DFT results

formula; system; method; remark; average electrostatic potential at the top-layer atoms relative to the bottom-layer atoms [mV]
R-type (parallel) bilayer GaS with the stacking sequence AbbA BccB; -2% in-plane biaxial strain, sites labeled bottom to top, uppercase for anions and lowercase for cations; rev-vdW-DF2 with spin-orbit coupling; not checked against measurements; -18.2
an antiparallel bilayer of CaI2 in AbC AcB stacking; sites lettered from the bottom, anions in capitals; HSE06 on r2SCAN+rVV10 geometries; not checked against measurements; -9.5